DFT results

gas-phase reaction SiCl(CH3)3 + Si(NH2)4 → Si(CH3)3(NH2) + SiCl(NH2)3, second reactant: a molecular model of an amino group; surface modeled: silicon nitride | ωB97X-D3(BJ) | molar entropy of the transition structure for elementary step 1 of 2 on the singlet PES relative to the separated reactants (298 K, 1 bar) -175.6 J/(mol K) | ZPE contribution to ΔH‡ referenced to infinitely separated reactants (singlet channel, step 1 of 2) 8.9 kJ mol⁻¹
β-Si$_{3}$N$_{4}$(0001) (OH: 6.0 nm⁻², NH: 6.0 nm⁻²), etch step (*N)2SiF2 + HF(g) + NH3(g) → (*N)SiF3 + *NH + NH3(g) (HF breaking the Si-N back bond, with NH3 as the proton's relay; once the site has reacted with 1 HF; the site also has a dative bond to *NH2), lateral cell size: 1.50 nm² | r2SCAN+rVV10 (remark: one edge is a state of the slab's back; the surface is metastable, as it has a lower form) | highest occupied orbital energy of the initial slab on the absolute vacuum scale -6.40 eV | energy of the lowest unoccupied state of the initial slab, referenced to vacuum -1.77 eV | slab HOMO energy vs. vacuum after reaction, with any gas-phase product removed -6.21 eV | vacuum-referenced energy of the slab's lowest unoccupied state after reaction and desorption of any volatile product -1.58 eV
dititanium nitride (P4$_{2}$/mnm), Co$_{Ti}$ center | PBEsol on r2SCAN geometries | magnetic moment on the Co atom 0.0 μB
OsAl (Pm$\bar{3}$m), B$_{i}$ center, P_B$_{2}$H$_{6}$ = P_H$_{2}$ = 1 bar, solid solution only, compounds not considered | r2SCAN meta-GGA (remark: not checked against measurements) | log10 of the equilibrium concentration of dissolved B in atoms per host atom at 100 °C -7.9 | log10 of the equilibrium concentration of dissolved B in atoms per host atom at 400 °C -2.1
amorphous multicomponent oxide with In, Ga and Zn cations in a mole ratio of 5:1:6, In atom (bonded to 6 O at 2.18 to 2.24 Å), quenched structure 2, no defects | r2SCAN meta-GGA (remark: such values missed their lab check, which had only other elements; a learned potential made the glass) | ¹¹⁵In quadrupolar coupling constant C_Q 113 MHz | EFG asymmetry parameter η 0.67
TiN(100) (clean surface), 1,2,4-triazole adsorbed, 1.16 nm² periodic slab model | r2SCAN+rVV10 | dipole moment change per cell upon adsorption (positive end outward = positive) 0.01 e Å | Φ(with adsorbate) − Φ(without adsorbate) -0.03 eV | ZPVE contribution to the adsorption energy 0.03 eV | entropy change on adsorption (harmonic approximation, 250 °C, 1 bar) -165 J/(mol K)
the gas-phase dissociation W(CO)2(NO) → W(CO)(NO) + CO | PBE0-D3(BJ)//ωB97X-D3(BJ) (remark: not checked against measurements) | BDE(0 K) 2.19 eV
reaction Ni(tmeda)* → Ni* + tmeda* on Si-terminated NiSi2(111), tmeda: tetramethylethylenediamine | harmonic transition-state theory on r2SCAN+rVV10//rev-vdW-DF2 (remark: the same calculation in rev-vdW-DF2 missed its lab check on barriers) | log10(k$_{1}$/s⁻¹), forward step, T = 200 °C 7.6 | log10(k$_{1}$/s⁻¹), forward step, T = 300 °C 8.5 | log10(k$_{1}$/s⁻¹), forward step, T = 400 °C 9.2 | log10 of the reverse reaction rate per site in s⁻¹ at unit coverages and 300 °C 9.7